Simulation summary

An In atom (bonded to 5 O at 2.04 to 2.19 Å) in amorphous mixed oxide of indium, gallium and zinc in the atomic proportions 4:2:3 (no defects, quench #2) was studied in LAK on r2SCAN geometries (remark: such values missed their lab check, which had only other elements; a learned potential made the glass), where its indium-115 quadrupolar coupling C_Q equals 212 MHz. An In atom (bonded to 5 O; 2.22 Å from the defect) at an O vacancy (charge +2; the missing O was bonded to 1 In and 3 Zn; nearest metals Zn at 2.0 Å, In at 2.2 Å, Zn at 2.4 Å, Zn at 2.7 Å and Zn at 3.3 Å) in amorphous InGaZnO4 was studied in r2SCAN (remark: such values missed their lab check, which had only other elements; a learned potential made the glass; includes a lasting rearrangement of the glass), where its indium-115 quadrupolar coupling C_Q equals 302 MHz and its electric field gradient asymmetry parameter equals 0.29. Within HSE06 on r2SCAN geometries, an In atom (bonded to 5 O; 2.97 Å from the defect) at interstitial H (charge -1; as H on metal; nearest metals Zn at 1.7 Å, Zn at 1.7 Å, In at 3.0 Å, In at 3.2 Å and Ga at 3.3 Å) in amorphous mixed oxide of indium, gallium and zinc in the atomic proportions 3:1:2 (remark: such values missed their lab check, which had only other elements; a learned potential made the glass; the structure isn't a minimum in HSE06; usually not the lowest form at this charge; includes a lasting rearrangement of the glass) is found to have an indium-115 quadrupolar coupling C_Q of 121 MHz. Within r2SCAN, an In atom (bonded to 5 O at 2.08 to 2.24 Å) (the lower in coupling of 2 such) in a-In-Zn-O (cation ratio In:Zn = 5:1) (no defects, quench #2) (remark: such values missed their lab check, which had only other elements; a learned potential made the glass) is found to have an indium-115 quadrupolar coupling C_Q of 242 MHz and an electric field gradient asymmetry parameter of 0.46. Within r2SCAN, an In atom (bonded to 6 O; 3.02 Å from the defect) at interstitial H (charge -1; as a hydroxyl; nearest metals Zn at 2.6 Å, In at 2.7 Å, In at 2.8 Å, Zn at 2.9 Å and Zn at 2.9 Å) in a-In-Zn-O (cation ratio In:Zn = 1:3) (remark: such values missed their lab check, which had only other elements; a learned potential made the glass; it may ionize in a larger cell; metals trap two of the electrons, and in HSE06 such forms are almost never as stable as charge +1) is found to have an indium-115 quadrupolar coupling C_Q of 267 MHz and an electric field gradient asymmetry parameter of 0.20. An In atom (bonded to 5 O; 2.72 Å from the defect) at interstitial H (charge -1; as a hydroxyl; nearest metals Zn at 2.1 Å, Zn at 2.3 Å, Ga at 2.3 Å, In at 2.7 Å and In at 3.0 Å) in amorphous mixed oxide of indium, gallium and zinc in the atomic proportions 2:1:1 was studied in HSE06 on r2SCAN geometries (remark: such values missed their lab check, which had only other elements; a learned potential made the glass; it may ionize in a larger cell; metals trap two of the electrons, and in HSE06 such forms are almost never as stable as charge +1; the sign means little, as η is near 1), where its indium-115 quadrupolar coupling C_Q equals -46 MHz. Within HSE06 on r2SCAN geometries, an In atom (bonded to 5 O at 2.02 to 2.55 Å) in amorphous In-Ga-Zn oxide (In:Ga:Zn = 3:1:1) (defect-free, quenched sample 1) (remark: such values missed their lab check, which had only other elements; a learned potential made the glass; the sign means little, as η is near 1) is found to have an indium-115 quadrupolar coupling C_Q of -344 MHz. An In atom (bonded to 5 O; 3.85 Å from the defect) at an O vacancy holding two H (charge +2; as one H on metal and a hydroxyl; the missing O was bonded to 4 In; nearest metals In at 2.0 Å, In at 2.3 Å, In at 2.4 Å, In at 3.0 Å and In at 3.7 Å) in amorphous In2O3 was studied in r2SCAN (remark: such values missed their lab check, which had only other elements; a learned potential made the glass), where its indium-115 quadrupolar coupling C_Q equals -222 MHz and its electric field gradient asymmetry parameter equals 0.62.